Simulation summary

a search for surface states (r²SCAN+rVV10) predicts that Mg2ZnBeTe4 (Pc, No. 7) (remark: may differ on a face or cut of like energy) has a calculated part of the gap that surface states fill of 0.02 eV, a calculated reach of filled surface states into the gap of 0.00 eV and a calculated reach of empty surface states into the gap of 0.02 eV.